Calculated properties

Formula	Space group	Case	Method	Result
orthorhombic hafnium vanadium titanium oxide HfVTi<sub>2</sub>O<sub>8</sub>	#35	+1% biaxial strain in the (100) plane	PBEsol	longest Hf–neighbour distance in the first coordination sphere 2.093 angstrom; ε<sub>zz</sub> (z normal to the (100) plane) -0.533 %
HfZrTi2N4	Pmmm	-1.2% biaxial strain in the (100) plane	PBEsol	longest Hf–neighbour distance in the first coordination sphere 2.171 angstrom; ε<sub>zz</sub> (z normal to the (100) plane) 0.753 %
orthorhombic potassium bismuth hafnium oxide KBiHf<sub>2</sub>O<sub>6</sub>	#38	+1.5% biaxial strain in the (100) plane	PBEsol	longest Hf–neighbour distance in the first coordination sphere 2.186 angstrom; ε<sub>zz</sub> (z normal to the (100) plane) -0.836 %
orthorhombic lead hafnium titanium oxide Pb<sub>2</sub>HfTiO<sub>6</sub>	#25	+0.8% biaxial strain in the (001) plane	PBEsol	longest Hf–neighbour distance in the first coordination sphere 2.173 angstrom; ε<sub>zz</sub> (z normal to the (001) plane) -0.908 %
orthorhombic hafnium tungsten oxide HfWO<sub>5</sub>	#51	at 2.5 GPa	PBEsol	longest Hf–neighbour distance in the first coordination sphere 2.451 angstrom; relative volume variation -1.178 %
orthorhombic HfSi<sub>2</sub>O<sub>6</sub>	#21	+1% uniaxial strain along [010]	PBE	longest Hf–neighbour distance in the first coordination sphere 1.949 angstrom; ⟨ε<sub>⊥</sub>⟩ -0.344 %
HfMgZn4	Pmma	-	PBE	longest Hf–neighbour distance in the first coordination sphere 3.193 angstrom
orthorhombic Sr-Hf compound SrHf<sub>7</sub>	#25	-	PBEsol	longest Hf–neighbour distance in the first coordination sphere 3.356 angstrom
HfWO4	P21/c	+0.5% uniaxial strain along [010]	LDA	longest Hf–neighbour distance in the first coordination sphere 2.125 angstrom; ⟨ε<sub>⊥</sub>⟩ -0.222 %
orthorhombic Hf-Ti compound Hf<sub>2</sub>Ti<sub>7</sub>	#38	+3% uniaxial strain along [100]	LDA	longest Hf–neighbour distance in the first coordination sphere 3.071 angstrom; ⟨ε<sub>⊥</sub>⟩ -0.629 %
Hf2ZrTiO8	P2/m	+1% uniaxial strain along [001]	PBEsol	longest Hf–neighbour distance in the first coordination sphere 2.085 angstrom; ⟨ε<sub>⊥</sub>⟩ -0.383 %
Hf3Ti5N8	Pmmm	-	PBE	longest Hf–neighbour distance in the first coordination sphere 2.225 angstrom
monoclinic zirconium hafnium oxide ZrHfO<sub>4</sub>	#14	-1.5% uniaxial strain along [001]	PBEsol	longest Hf–neighbour distance in the first coordination sphere 2.083 angstrom; ⟨ε<sub>⊥</sub>⟩ 0.544 %
monoclinic hafnium zirconium titanium oxide HfZrTi<sub>2</sub>O<sub>8</sub>	#12	+1% biaxial strain in the (100) plane	r2SCAN	longest Hf–neighbour distance in the first coordination sphere 2.092 angstrom; ε<sub>zz</sub> (z normal to the (100) plane) -1.230 %
monoclinic SnHfSiO<sub>6</sub>	#3	+2% biaxial strain in the (001) plane	PBE	longest Hf–neighbour distance in the first coordination sphere 1.946 angstrom; ε<sub>zz</sub> (z normal to the (001) plane) -2.365 %
orthorhombic hafnium titanium germanide HfTiGe<sub>2</sub>	#51	+2% biaxial strain in the (001) plane	PBEsol	longest Hf–neighbour distance in the first coordination sphere 3.000 angstrom; ε<sub>zz</sub> (z normal to the (001) plane) -2.901 %